Within PET-MAD-S 1.6+D3(BJ) (machine-learned potential), InGaS2 (P63mc) is found to have a lowest optical phonon frequency at Γ (imaginary shown as negative) of 23.09 cm⁻¹.
TiSn3O8 (Immm) (-4.5% uniaxial strain along [100]) was studied in rigid-ion Morse (force field), where its lowest optical phonon frequency at Γ (imaginary shown as negative) equals 140.4 cm⁻¹.
KLaSn2O6 (P4/mmm) was studied in SevenNet-0+D3(BJ) (machine-learned potential), where its lowest optical phonon frequency at Γ (imaginary shown as negative) equals 34.16 cm⁻¹.
Cu2GdLaO4 (C2/m) was studied in SevenNet-0 (machine-learned potential), where its lowest optical phonon frequency at Γ (imaginary shown as negative) equals 70.01 cm⁻¹.
rorisite (CaFCl) (P4/nmm) was studied in MACE-MPA-0 (machine-learned potential), where its lowest optical phonon frequency at Γ (imaginary shown as negative) equals 125.5 cm⁻¹.
Within PBE+D3(BJ), HfSSe (C2/m) (at 3 GPa) is found to have a lowest optical phonon frequency at Γ (imaginary shown as negative) of 58.81 cm⁻¹.
Cd2O6SiZr (Fm-3m) was studied in MACE-MPA-0 (machine-learned potential), where its lowest optical phonon frequency at Γ (imaginary shown as negative) equals -243.1 cm⁻¹.
Within SevenNet-l3i5 (machine-learned potential), KCaZrBiO6 (F-43m) is found to have a lowest optical phonon frequency at Γ (imaginary shown as negative) of -188.7 cm⁻¹.